1. Ge, Ti_Ge: r²SCAN with HSE06 band edges (remark: further charges may be stable) unpaired electrons (charge 0) 0.00, unpaired electrons (charge -1) 1
2. MgTa2O6 (space group P42/mnm), Ta on Mg's site: r²SCAN with HSE06 band edges (remark: further charges may be stable) unpaired electrons (charge +3) 0.00, unpaired electrons (charge +2) 1, unpaired electrons (charge +1) 0.00
3. LaY3O6 (space group C2), La_Y, Wyckoff site 4c, atomic coordinates 0.24, 0.28, 0.74: r²SCAN with HSE06 band edges unpaired electrons (charge 0) 0.00, unpaired electrons (charge -1) 1
4. Mg2ZnSe2S (space group Cmc2_1), S_Se: r²SCAN with HSE06 band edges unpaired electrons (charge +1) 1, unpaired electrons (charge 0) 0.00
5. cubic BaF2, F_i: r²SCAN with HSE06 band edges (remark: further charges may be stable) unpaired electrons (charge 0) 1, unpaired electrons (charge -1) 0.00
6. CsTmS2 (space group R-3m), v_S: r²SCAN+rVV10 with HSE06 band edges (remark: further charges may be stable) unpaired electrons (charge +2) 0.00, unpaired electrons (charge +1) 1, unpaired electrons (charge 0) 0.00
7. MgP2O6 (space group C2/c), v_Mg, Wyckoff site 4c, atomic coordinates 0.25, 0.25, 0: r²SCAN with HSE06 band edges (remark: further charges may be stable) unpaired electrons (charge -1) 1, unpaired electrons (charge -2) 0.00
8. alpha-AlF3 (space group R-3c), W_i: r²SCAN with HSE06 band edges unpaired electrons (charge -2) 0.00, unpaired electrons (charge -3) 1
9. Ca3MgO4 (space group Cmmm), O_i: r²SCAN with HSE06 band edges (remark: further charges may be stable) unpaired electrons (charge +1) 1, unpaired electrons (charge 0) 0.00, unpaired electrons (charge -2) 0.00
10. GaVO4 (space group Cmcm), O_i: r²SCAN with HSE06 band edges unpaired electrons (charge +1) 1, unpaired electrons (charge 0) 0.00, unpaired electrons (charge -2) 0.00
11. YCo3O6 (space group C2/m), O vacancy, site 8j at 0.23 0.33 0.69: r²SCAN with HSE06 band edges unpaired electrons (charge +1) 1, unpaired electrons (charge 0) 0.00, unpaired electrons (charge -1) 1
12. quartz (SiO2) (space group P3_221), Sn_Si: r²SCAN with HSE06 band edges unpaired electrons (charge +1) 1, unpaired electrons (charge 0) 0.00, unpaired electrons (charge -1) 1, unpaired electrons (charge -2) 0.00
13. C14H11LiO4 (space group P-1), v_H, lattice site 2i, frac. coords [0.03, 0.44, 0.92]: r²SCAN+rVV10 with HSE06 band edges unpaired electrons (charge +1) 0.00, unpaired electrons (charge 0) 1, unpaired electrons (charge -1) 0.00
14. Zr3Sn2Se8 (space group C2/m), Zr vacancy, site 2a at 0 0 0: r²SCAN+rVV10 with HSE06 band edges (remark: further charges may be stable) unpaired electrons (charge +1) 1, unpaired electrons (charge 0) 0.00, unpaired electrons (charge -2) 0.00, unpaired electrons (charge -4) 0.00
15. thortveitite (Sc2Si2O7), Zr_Sc: r²SCAN with HSE06 band edges unpaired electrons (charge +1) 0.00, unpaired electrons (charge 0) 1
16. BaSr2F6 (space group I4/mmm), Ba_i: r²SCAN with HSE06 band edges (remark: further charges may be stable) unpaired electrons (charge +2) 0.00, unpaired electrons (charge +1) 1
17. β-Si3N4 (space group P63/m), Ir on Si's site: r²SCAN with HSE06 band edges unpaired electrons (charge +2) 1, unpaired electrons (charge +1) 0.00, unpaired electrons (charge 0) 1, unpaired electrons (charge -2) 1, unpaired electrons (charge -3) 0.00
18. Sc(TeO3)F (space group Pnna), Cl_O, 8e site (0.05, 0.16, 0.35): r²SCAN with HSE06 band edges unpaired electrons (charge +1) 0.00, unpaired electrons (charge 0) 1, unpaired electrons (charge -1) 0.00
19. double perovskite Ba2MgWO6 (space group Fm-3m), F on O's site: r²SCAN with HSE06 band edges (remark: further charges may be stable) unpaired electrons (charge +1) 0.00, unpaired electrons (charge 0) 1
20. calcite-type InBO3, v_In: r²SCAN with HSE06 band edges (remark: further charges may be stable) unpaired electrons (charge +1) 0.00, unpaired electrons (charge -2) 1, unpaired electrons (charge -3) 0.00
21. BeGeN2 (space group Pna2_1), Li_Be: r²SCAN with HSE06 band edges (remark: further charges may be stable) unpaired electrons (charge 0) 1, unpaired electrons (charge -1) 0.00
22. KDyS2 (space group R-3m), v_S: r²SCAN+rVV10 with HSE06 band edges (remark: further charges may be stable) unpaired electrons (charge +2) 0.00, unpaired electrons (charge +1) 1, unpaired electrons (charge 0) 0.00
23. sulvanite-type Cu3VSe4, Va_Cu: r²SCAN with HSE06 band edges unpaired electrons (charge 0) 1, unpaired electrons (charge -1) 0.00
24. Ca2V2O7 (space group C2/m), O_i: r²SCAN with HSE06 band edges unpaired electrons (charge +2) 2, unpaired electrons (charge +1) 1, unpaired electrons (charge 0) 0.00, unpaired electrons (charge -1) 1, unpaired electrons (charge -2) 0.00